amorphous mixed oxide of indium, gallium and zinc in the atomic proportions 2:1:3, O atom (bonded to 1 In and 3 Zn at 1.88 to 2.31 Å), no defects, quench #1 | r²SCAN with semicore states (remark: such values missed their lab check; a learned potential made the glass) | C_Q(¹⁷O) -3.28 MHz
substrate-free Hf0.5Zr0.5O2 film 8 cation layers thick, cut parallel to the (110) plane of the monoclinic P21/c crystal, ordered in alternate Hf and Zr planes, both in-plane lattice constants strained by +1.5%, zero adsorbate coverage | one-shot HSE06 on r²SCAN+rVV10 orbitals and geometries (remark: not checked against measurements; the k-mesh can miss a band edge) | IE (higher-E_vac face) 6.80 eV | lower of the two faces' vacuum levels minus the valence band edge energy 6.77 eV | electron affinity (EA) at the higher-vacuum-level face 1.53 eV | depth of the conduction band minimum below the lower of the two surface vacuum levels 1.50 eV | calculated VBM–CBM gap (counting any surface states) 5.27 eV
a-InGaZnO4 obtained at a quenching rate of 270 K ps⁻¹, In atom (bonded to 5 O; 3.29 Å from the defect) at interstitial H (charge -1; as a hydroxyl; nearest metals Zn at 2.4 Å, Zn at 2.5 Å, Ga at 2.5 Å, Zn at 2.9 Å and Zn at 3.1 Å) | HSE06 on r²SCAN geometries (remark: such values missed their lab check, which had only other elements; a learned potential made the glass; metals trap two of the electrons, and in HSE06 such forms are almost never as stable as charge +1) | ¹¹⁵In quadrupolar coupling constant C_Q 235 MHz
O interstitial in a TiN(001)/amorphous ZrO2/TiN(001) stack with 5.2 additional O per nm², 1.7 Å from the outermost atomic plane of the electrode at interface 2, 8.6×10¹³ cm⁻² | LAK (remark: one site in one model; includes a wider rearrangement of the stack; not checked against measurements) | E_form (E_F = electrode Fermi level, μ referenced to molecular O2) -1.75 eV
Mo (Im-3m), substitutional Rh (Mo site) at the 1/2⟨111⟩ dislocation of screw character, Burgers vector b = 1/2⟨111⟩, ξ = ⟨111⟩, linear defect density of 1 per 8.1 Å | DFT (PBEsol) | nearest-neighbor distance of Rh in the bulk 2.74 Å | q_Löwdin(Rh), bulk 0.17 e
HF on mono-Br-terminated Si(100)-(2×1), both dimer atoms carrying one Br each, 0.85 intact molecules per nm² | RPBE-D3//r²SCAN+rVV10 (remark: not checked against measurements) | adsorption energy E_ads (negative = exothermic) -0.01 eV
hydroxylated β-Ga2O3(010) (terminal OH: 5.8 nm⁻², bridging OH: 5.8 nm⁻²) after 2.9 OH → Cl substitutions per nm², 1.37 nm^2 surface supercell | HSE06//r²SCAN+rVV10 | ΔV_vac relative to the unmodified surface, referenced to the bulk-like potential in the slab interior 0.95 eV
pristine Cu2O(111), ordered monolayer of the phosphonic acid C11H23O3P (R-PO(OH)2 → RPO3H* + H*, R = undec-10-enyl, H* on a surface anion), 4.84 molecules/nm², 3 per cell | r²SCAN+rVV10 on rev-vdW-DF2 geometries (remark: not checked against measurements; a non-stoichiometric surface may be more stable; not every molecule is bonded to the surface; protons moved, so the layer isn't quite the equation's product; includes a rearrangement of the surface) | energy change per molecule on reaction of the gas with the uncoated surface (negative if energy is released) -2.94 eV
Ge, (F_i–H_i) defect complex, most favourable atomic arrangement for each defect charge | r2SCAN meta-GGA | lowest eigenvalue of the elastic dipole tensor in charge state 0 (positive for lattice expansion) 7.5 eV | median of the three elastic dipole tensor eigenvalues for the defect with charge 0 (positive when the crystal tends to expand) 7.5 eV | elastic dipole tensor, max. principal value (q = 0, > 0 for expansion) 11.4 eV
GaN, (Fe_Ga–H_i) defect complex, charge +1, spin 5/2, about C3v symmetry, nucleus: N with 1 Fe at 1.91 Å and 3 Ga at 1.95 to 1.99 Å, 1.91 Å from the atom with the most spin, mean of 3 alike | HSE06 hybrid DFT | isotropic hyperfine parameter A_iso of ¹⁴N 4.04 MHz | nitrogen-14 anisotropic hyperfine parameter (A∥ − a)/2 0.80 MHz | ¹⁴N nuclear quadrupole coupling constant -0.87 MHz | η_Q 0.75 | ∫(ρ↑ − ρ↓) dV over the atom's Voronoi cell 0.199 electrons | s-projected spin magnetization within the atom's PAW sphere 0.008 electrons
W (110), bare, MoOF4 adsorbed on a full inhibitor layer of acetylacetone (enol) (bound by Hacac → C5H7O2* + ½ H2; 2.7 per nm²), less one molecule per cell,, simulation cell cross-section 1.48 nm² | rev-vdW-DF2//r²SCAN+rVV10 (remark: not checked against measurements; its electronic state is in doubt) | non-dissociative adsorption energy (negative if bound) -3.96 eV
O in an interstitial site of the Σ3 (111)[1-10] symmetric tilt boundary of CsCl-type NiAl, GB solute coverage = 3.52 atoms nm⁻² | LAK + Landauer transport (remark: the same calculation in r2SCAN missed its lab check on pure metals' clean boundaries; may not be converged) | solute-induced increase in specific grain boundary resistance 0.229 fΩ m² | resistance–area product (RA) 0.947 fΩ m² | mean electron reflectivity 50.5 % | Landauer conductance per unit area 0.5335 ×10¹⁵ S/m²
reaction Ru(C2H5)Cp(CO)2* → Ru(C2H5)Cp(CO)* + CO* on Ru(10-15) | harmonic transition-state theory on rev-vdW-DF2 (remark: this method missed its lab check on barriers) | log10(k_f/s⁻¹) at 200 °C 9.2 | log10(k_f/s⁻¹) at 300 °C 9.8 | log10(k_f/s⁻¹) at 400 °C 10.3 | log10 of the reverse rate constant in s⁻¹ at 300 °C, per site at unit coverages -6.8 | log10 γ at 300 °C, γ = reaction probability per gas-surface collision 0.0
monoclinic HfO2 (P21/c), N on O's site next to Y on Hf's site, charge +4, at a 3-fold site of O, C1 symmetry, local vibrational mode: the 3rd highest of 3 | r2SCAN meta-GGA (remark: its lab check passed, but had no case like this) | harmonic ¹⁴N → ¹⁵N isotope shift for the defect N atom -4.1 cm^-1
ZnSe, Ni_Zn center, total magnetic moment 2 μB for q = 0 and 1 μB for q = -1 | HSE06 hybrid DFT (remark: such barriers missed their lab check, and real ones can be far lower) | electron capture barrier E_b (classical, CCD, initial charge state q = 0) 0.22 eV | ΔE_b for e⁻ capture (Marcus), initial charge state 0 0.20 eV
abstraction NbBr5(g) + H(g) → NbBr4(g) + HBr(g) | ωB97M-V//ωB97X-D3(BJ) (remark: this method missed its lab check on activation energies) | H(TS) − H(separated reactants) at 298 K on the doublet (S = 1/2) surface 7.2 kJ/mol